Calculated properties

Calculations on Cs2BaSrCl6 (P4/m) with BEEF-vdW (remark: doubtful: the cell and its end members may not have kept one structure) yield an enthalpy of mixing ΔH_mix from the P4/mbm end members CsSrCl3 and CsBaCl3 of 3.452 meV/atom.
With PBEsol+SOC, we obtain for Cu3V2O8 (P-1) a magnetization M of 0.2 μ_B/atom.